formula & symmetry & system & functional & remark & result \\
\hline
TiSn2S3Se3 & R3, #146 & freestanding sheet, 1 ML & r2SCAN+D3(BJ) & - & nearest-neighbor distance averaged over all atoms 2.528 Å; thickness t measured between outermost atomic centres 2.953 Å; a-axis lattice constant 6.395 Å \\
rock-salt CaTe & Fm-3m, #225 & (001)-oriented surface, 18.9 Å thick film & HSE06 & - & VBM depth below vacuum 5.1 eV \\
TlIn & R-3m, #166 & - & PBE & - & density of states within about 0.2 eV of the Fermi energy 0.496 states/eV per atom; mean Fermi velocity ⟨vF⟩ 11.45 10⁵ m/s \\
BiSb3Te6 & Cm & neutral Te vacancy (site 2 of 6), 30-atom cell, from the pure elements & revPBE & doubtful: it includes the strain energy of another functional's geometry & formation enthalpy 1.1 eV \\
HfTiGe2 & Amm2 & (010) surface, 7.7 Å film & PBE & - & work function 3.9 eV \\
In5P4As & I-4m2, #119 & (100)-oriented surface, 6.4 Å thick film & revPBE+D3(BJ) & doubtful: it includes the strain energy of another functional's geometry & surface formation energy 0.9 J/m² \\
YAgSe2 & P3m1, #156 & (11-20)-oriented surface, 8.3 Å thick film & HSE06@PBE & - & calculated bandgap 2.7 eV \\
In3GaSe3S & Pm, #6 & freestanding sheet, 1 ML & r2SCAN+D3(BJ) & - & nearest-neighbor distance averaged over all atoms 2.522 Å; thickness t measured between outermost atomic centres 5.221 Å; a-axis lattice constant 3.908 Å; b 6.770 Å \\
Ni2PAsS2 & P2_1, #4 & (001)-oriented surface, 11.3 Å thick film & PBE & - & surface formation energy 0.4 J/m² \\
3C-SiC & - & (110)-oriented surface, 10.8 Å thick hydrogen-passivated film & PBE & - & slab thickness between the outermost non-H nuclei 9.259 Å; minimum interatomic distance excluding H atoms 1.875 Å \\
Ag3Al4 & I4/mmm & neutral N interstitial, 35-atom cell, Ag-rich & r2SCAN & doubtful: it includes the strain energy of another functional's geometry & formation enthalpy 0.0 eV \\
Si2CGe & P3m1, #156 & Sb_Ge, substituted fraction x = 1/9 & PBE & doubtful: it includes the strain energy of another functional's geometry & ΔE_sub 1.6 eV \\